Q: What does HISS give for a vacancy on the Ga site near the interface of SiO2 and GaN (1-100) (3.4 Å into the GaN from interface 2, site bonded to 4 N) (remark: one site in one model; a metastable level in HSE06; the defect moves or rebonds away from this site; a broken-symmetry spin state; the same calculation in HSE06 missed its lab check)?
A: The +2/+1 trap level above the GaN valence band edge is 0.53 eV.

Task: estimate the DFT-r2SCAN result for an N vacancy with 2 H atoms added near the interface between Al2O3 and GaN(0001) (0.9 Å inside GaN from interface 2, Al2O3/GaN on the (000-1) N face) (remark: one site in one model; a metastable level in HSE06; the passivant doesn't stay bonded at the defect; includes a wider rearrangement of the stack; the defect moves or rebonds away from this site; an unsure charge correction; the same calculation in HSE06 missed its lab check).
Answer: +5/+4 trap level above the GaN valence band edge 1.68 eV

Q: What does DFT-r2SCAN give for nitrogen vacancy (V_N) in the vicinity of the HfO2/GaN(0001) interface (3.5 Å deep in GaN from interface 2, the N-polar (000-1) face of GaN in contact with HfO2, 4-fold Ga coordinated) (remark: one site in one model; the same calculation in HSE06 missed its lab check)?
A: The +3/+1 trap level above the GaN valence band edge is 0.23 eV.

Task: estimate the HISS result for oxygen vacancy (V_O) in the vicinity of the Al2SiO5/GaN(0001) interface (amorphous Al2SiO5 on GaN(000-1) (N face), interface no. 2, 4.8 Å from the interface into the Al2SiO5, site with 3 Al nearest neighbours) (remark: one site in one model; a metastable level in HSE06; not converged with the cell's size; the same calculation in HSE06 missed its lab check).
Answer: +1/0 trap level above the GaN valence band edge 3.49 eV